Calculated properties

- Au2 Pd6 Zr1 (space group C2/m, #12): EAM (force field) arithmetic mean of the Voigt and Reuss shear moduli 29.59 GPa, E_Hill 83.60 GPa, ν_VRH 0.412, longitudinal acoustic velocity (polycrystalline average) 3.954 km s⁻¹, transverse elastic wave velocity in the polycrystal 1.526 km s⁻¹, elastic-constant Debye temperature T_D 203.1 K
- NbVMoSi (space group Ama2): PET-OMat-S (machine-learned potential) arithmetic mean of the Voigt and Reuss shear moduli 97.49 GPa, E_Hill 250.0 GPa, highest Γ-point phonon frequency of the simulation cell 310.5 cm^-1, mixing energy relative to V₂MoSi and Nb₂MoSi in the P42/mmc structure 18.74 meV per atom, ν_VRH 0.282, longitudinal acoustic velocity (polycrystalline average) 6.553 km s⁻¹
- Mo8 Ti1 (space group I4/mmm, #139): EAM (force field) arithmetic mean of the Voigt and Reuss shear moduli 113.2 GPa, E_Hill 293.4 GPa, C11 392.4 GPa, C12 161.9 GPa, C13 158.8 GPa, C33 408.9 GPa
- Au4 Cu2 Ni1 (space group I4/mmm, #139): PET-OMat-S (machine-learned potential) arithmetic mean of the Voigt and Reuss shear moduli 36.84 GPa, E_Hill 101.0 GPa, C11 173.0 GPa, C12 110.9 GPa, C13 119.0 GPa, C33 138.6 GPa
- Bi1 Mn1 S2 (space group C2/m, #12): r²SCAN (remark: doubtful) arithmetic mean of the Voigt and Reuss shear moduli 16.81 GPa, E_Hill 46.62 GPa, ν_VRH 0.387, longitudinal acoustic velocity (polycrystalline average) 3.864 km s⁻¹, transverse elastic wave velocity in the polycrystal 1.662 km s⁻¹, elastic-constant Debye temperature T_D 198.4 K
- cubic antiperovskite Ca₃SiO: MACE-MPA-0+D3(BJ) (machine-learned potential) arithmetic mean of the Voigt and Reuss shear moduli 45.43 GPa, E_Hill 110.8 GPa, C11 121.5 GPa, C12 38.22 GPa, C44 48.13 GPa, ν_VRH 0.220
- V2 W1 (space group P6₃/mmc, #194): MACE-MPA-0 (machine-learned potential) arithmetic mean of the Voigt and Reuss shear moduli 79.19 GPa, E_Hill 211.1 GPa, C11 327.1 GPa, C12 155.3 GPa, C13 153.0 GPa, C33 320.9 GPa
- Hf2 N3 Y2 (space group C2/m, #12): SevenNet-0 (machine-learned potential) arithmetic mean of the Voigt and Reuss shear moduli 64.62 GPa, E_Hill 171.3 GPa, ν_VRH 0.326, longitudinal acoustic velocity (polycrystalline average) 5.294 km s⁻¹, transverse elastic wave velocity in the polycrystal 2.691 km s⁻¹, elastic-constant Debye temperature T_D 361.4 K
- Co5 Ni3 Ru2 (space group P3m1, #156): PET-OMat-S (machine-learned potential) arithmetic mean of the Voigt and Reuss shear moduli 96.64 GPa, E_Hill 249.8 GPa, C11 350.3 GPa, C12 150.2 GPa, C13 115.9 GPa, C33 341.5 GPa
- Ga2 V1 Zr6 (space group P-62m, #189): MACE-MPA-0 (machine-learned potential) arithmetic mean of the Voigt and Reuss shear moduli 33.47 GPa, E_Hill 89.31 GPa, C11 140.8 GPa, C12 61.65 GPa, C13 80.68 GPa, C33 93.00 GPa
- Cu1 Ga1 Hg2 S3 Te1 (space group Cm, #8): SevenNet-0 (machine-learned potential) arithmetic mean of the Voigt and Reuss shear moduli 14.23 GPa, E_Hill 38.97 GPa, highest Γ-point phonon frequency of the simulation cell 288.8 cm^-1, mixing energy relative to CuHg₂GaS₄ and CuHg₂GaTe₄ in the I-42m structure 22.42 meV per atom, ν_VRH 0.369, longitudinal acoustic velocity (polycrystalline average) 3.308 km s⁻¹
- As1 Mn1 Nb1 (space group P-62m, #189): PET-OMat-S (machine-learned potential) (remark: not the ground state) arithmetic mean of the Voigt and Reuss shear moduli 63.84 GPa, E_Hill 165.2 GPa, C11 203.2 GPa, C12 64.27 GPa, C13 121.0 GPa, C33 194.2 GPa